Compound  Symmetry  System  Functional  Remark  Result
BaHfWN4  P2_1/m  (1 0 0) face, film thickness 10.8 Å  r2SCAN meta-GGA  -  E_vac − E_CBM 3.2 eV
VSnS4  Imma  (1 1 0) face, film thickness 9.8 Å  HSEsol  -  electronic density of states near the Fermi level (within about 0.2 eV) 0.097 states/eV per atom; maximum local spin moment 1.449 μB
TaPt2Ni  Pmmn  (1 0 0) face, film thickness 11.0 Å  BLYP  -  vacuum work function 4.4 eV
ScRhCu2  I4/mmm  -  r2SCAN meta-GGA  -  a-axis lattice constant 3.685 Å; c lattice constant 8.251 Å; mass density 8.150 g/cm^3; mean distance to the closest neighbouring atom 2.606 Å; minimum nearest-neighbour distance 2.606 Å
Ca2ScCu9  C2/m  (1 0 0) face, film thickness 4.1 Å  DFT (PBEsol)  doubtful  electronic density of states near the Fermi level (within about 0.2 eV) 0.600 states/eV per atom
K4AgCl5  I4  (1 0 0) face, film thickness 9.5 Å  N12-SX  -  E_vac − E_CBM 1.6 eV
β-CrAsO4  -  Cr-site Pb, on 1 of 8 sublattice sites  HSE06 hybrid DFT  -  theoretical ε(lowest unoccupied) − ε(highest occupied) 1.228 eV; total spin magnetic moment of the cell 20 μB; maximum local spin moment 2.605 μB
Pd6ZnIn5  C2/m  Pd-site Co (next to 7 In, 6 Pd and 1 Zn), on 1 of 12 sublattice sites  DFT (PBEsol)  doubtful  total spin magnetic moment of the cell 1.081 μB